HSE06 gives monoclinic Al2AsGa2PSb2 (C2, #5) (remark: without LO-TO splitting) a highest optical phonon frequency at Γ of 407 cm⁻¹.
revTPSS gives rhombohedral AsSbSnZn (R3m, #160) a calculated E_gap of 0.00 eV.